First-principles data

r2SCAN predicts that CaMgSb₂ (Pnma) has a rigidity modulus of 27 GPa and an E of 66 GPa. r2SCAN predicts that the (101) face of Li₂ZnF₄ (Imma) has a specific surface energy of 0.53 J/m2. r²SCAN, with independent particles gives Sr₂Zn₂Al (Immm) an optical constant k of the film at 193 nm of 1.48 and a refractive index n of the film at 193 nm of 0.76. Boltzmann equation in r²SCAN predicts that CuCd₂GaSe₄ (I4̄2m) has a fraction of the phonon thermal conductivity carried by interband tunneling at 300 K (r2SCAN BTE) of 3.34 %, a κL,max/κL,min at 300 K (r2SCAN, BTE) of 1.07, a lattice contribution to the thermal conductivity along the least conducting axis at 300 K, calculated by solving the BTE with the r²SCAN functional of 3.57 W/(m K), an average frequency-normalised phonon linewidth at 300 K (Boltzmann transport, r2SCAN) of 3.02 %, a BTE-calculated mean phonon thermal conductivity κph at 300 K using the r²SCAN functional of 3.73 W/(m K) and a mean phonon thermal conductivity κph at 300 K and 20 nm grain size calculated with the r2SCAN functional of 1.07 W/(m K). r2SCAN predicts that La₃AlO (Pm3̄m) has a rigidity modulus of 41 GPa and an E of 103 GPa. DD-RSH-CAM with spin-orbit coupling predicts that MgCdZn₂Se₄ (I4̄) has a theoretical energy band gap of 2.98 eV. r2SCAN predicts that NiIr₃O₆ (P2/m) has a cell volume per atom of 11.0 Å3/atom. r2SCAN predicts that GeSi7 (R-3m) has an E_form of 0.00 eV atom⁻¹. r2SCAN predicts that MAX-phase Zr₂InN has a line resistivity at 8 nm linewidth and 300 K (square cross-section, r2SCAN with any spin-orbit coupling correction) of 47.8 μΩ-cm, a Drude relaxation time at 300 K (r2SCAN, with any spin-orbit correction) of 11.3 fs, a phonon-limited electrical resistivity at 77 K from the Ziman formula of 3.95 μΩ-cm, a plasma frequency ωp (r²SCAN, with any spin-orbit correction) of 3.74 eV, a d ln ρe-ph/dT at T = 300 K (r2SCAN, SOC-corrected where applicable) of 0.393 % per K and a r2SCAN electrical resistivity anisotropy ratio (max/min, including any SOC correction) of 1.14. r2SCAN gives Pt₃Te₂ (R32) a hyperbolic bandwidth of 0.00 eV, a chroma of 7, a CIELAB L* of 79, an a* (CIE 1976 L*a*b*) of 0.00, a b* component in CIE L*a*b* color space of 7 and a minimum plasma energy over polarizations of 3.75 eV. r2SCAN predicts that HfTaN (P3m1) has a theoretical density of 14.52 g/cm³, an energy relative to competing phases of 89 meV per atom, an E_coh per atom of 7.58 eV atom⁻¹ and a Fermi-level density of states of 0.20 per eV per atom. r2SCAN gives Ag₃GeS₄ (I4̄2m) an E_form of -0.23 eV atom⁻¹. Boltzmann equation in r²SCAN gives K3GaTe3 (P21/c) a fraction of the phonon thermal conductivity carried by interband tunneling at 300 K (r2SCAN BTE) of 24.95 %, a κL,max/κL,min at 300 K (r2SCAN, BTE) of 1.22, a lattice contribution to the thermal conductivity along the least conducting axis at 300 K, calculated by solving the BTE with the r²SCAN functional of 0.39 W/(m K), an average frequency-normalised phonon linewidth at 300 K (Boltzmann transport, r2SCAN) of 4.50 %, a BTE-calculated mean phonon thermal conductivity κph at 300 K using the r²SCAN functional of 0.42 W/(m K) and a mean phonon thermal conductivity κph at 300 K and 20 nm grain size calculated with the r2SCAN functional of 0.271 W/(m K). r²SCAN+U+rVV10 predicts that the (0001) face of HoCrTeO₆ (P3̄1c) has a specific surface energy of 1.70 J/m2. Boltzmann equation in the hybrid HSE06 gives Cu₂GaAlO₄ (P3̄m1) a max-to-min anisotropy ratio of the phonon thermal conductivity at 300 K from HSE06 BTE calculations of 1.67, a phonon thermal conductivity κph in the direction where it is lowest, from the Boltzmann equation with HSE06 at 300 K of 31.03 W/(m K), a mean fractional phonon linewidth ⟨Γ/ω⟩ at T = 300 K from HSE06 of 1.1 % and a direction-averaged lattice thermal conductivity κ_lat at 300 K from the HSE06 phonon BTE of 38.01 W/(m K). r²SCAN+U gives TmCrO₃ (Pnma) (remark: 4f moments left out) a maximum local magnetic moment of 2.37 μB, a saturation magnetization of 0.00 T and an E(lowest non-FM order) − E(FM) of -20 meV per magnetic atom. Measurements on it find an ordered moment of 2.58 μB (for Cr, 4.2 K). Boltzmann equation in r²SCAN, with Tb's mass set to 138.9 predicts that Tb2C2Te (C2/c) (temperature: 300, grain: 20, mass of: Tb, mass: 138.9) has a mean phonon Γ/ω at 300 K (r2SCAN BTE, atomic mass of one species altered) of 2.32 %, a share of κ_lat due to interband phonon tunnelling at 300 K (r2SCAN, Boltzmann equation, mass substitution on one element) of 5.25 %, a four-phonon contribution to the total scattering rate of heat-carrying phonons at 300 K with one element's mass modified (BTE, r2SCAN) of 12.4 % and a phonon MFP at 50% κL accumulation at 300 K from the r2SCAN BTE with the atomic mass of one element modified of 11.1 nm. r²SCAN with the coupling to phonons gives Hf₃CSb (Cmcm) an electronic specific heat coefficient γ calculated with r2SCAN of 6.18 mJ/(mol K²). r2SCAN predicts that the (102) face of CaBeTe₂ (I4̄2d) has a specific surface energy of 0.27 J/m2. r2SCAN gives defect chalcopyrite CdIn₂Te₄ (I4̄) a static dielectric constant κ of 11.3. HSE06+D3 gives Te₂SeO₇ (Pmn2₁) an E_form of -0.83 eV atom⁻¹. r²SCAN, for the best-conducting or the mean polarisation gives ScTi₂N₂ (R3̄m) (remark: above a zero of ε1 at 0.81 eV that is too damped to count) a first plasmon energy Ep (best-conducting or mean polarisation) of 9.60 eV. r2SCAN gives GeSe₂ (Fdd2) a rigidity modulus of 10 GPa and an E of 23 GPa. In experiments on GeSe2 (amorphous), the shear modulus is 11 GPa and the Young's modulus is 27.5 GPa. r2SCAN gives Sc₅Ga₂Bi (I4/mcm) a magnetization M of 0.25 Bohr magnetons per atom. r2SCAN gives Tm₂CdIn₅ (Pbam) an incompressibility of 65 GPa. HSE06 predicts that zinc-blende CdTe (F4̄3m) (temperature: 300) has a component of the lattice thermal conductivity tensor along c at 300 K (DFT-HSE06, BTE) of 6.85 W/(m K). Measurements on it find a thermal conductivity of 5.85 W/(m K) (sphalerite, 300 K). HSE06, on the structure from r²SCANh predicts that BaSr₃Ti₄O₁₂ (I4mm) has an ε∞ (HSE06) of 4.98. r²SCAN with the coupling to phonons gives ScZr₅N₄ (C2/m) a Sommerfeld constant from r2SCAN with any spin-orbit coupling correction included of 14.08 mJ/(mol K²). r²SCAN with the gap of HSE06, with independent particles predicts that Hg₃(AsO₄)₂ (R3̄m) has an optical constant k of the film at 193 nm of 0.60 and a refractive index n of the film at 193 nm of 1.99. DD-RSH-CAM with spin-orbit coupling gives Hg₂SiTe₄ (I4̄) a theoretical energy band gap of 1.07 eV. r2SCAN predicts that HfTi₃N₂ (Amm2) has a theoretical density of 7.42 g/cm³, an energy relative to competing phases of 29 meV per atom, an E_coh per atom of 6.41 eV atom⁻¹ and a Fermi-level density of states of 0.45 per eV per atom. r2SCAN gives the (100) surface of Cr (Im-3m) an electron work function of 3.73 eV. Experiment gives it a work function of 4.46 eV (single crystal, (100) face).